Computed values

- LaAuGa3 (I-4m2): DFT-r2SCAN magnitude of the Au quadrupole coupling constant 240 MHz, highest Au NQR frequency 120 MHz
- MgAuAl (Pnma, orthorhombic): DFT-r2SCAN magnitude of the Au quadrupole coupling constant 279 MHz, highest Au NQR frequency 148 MHz
- CrRh4Ir (Cmmm): DFT-r2SCAN magnitude of the Ir quadrupole coupling constant 125 MHz, highest Ir NQR frequency 63.5 MHz
- C4H12FNO4Os (Aem2): r2SCAN+rVV10 magnitude of the Os quadrupole coupling constant 164 MHz, highest Os NQR frequency 84.7 MHz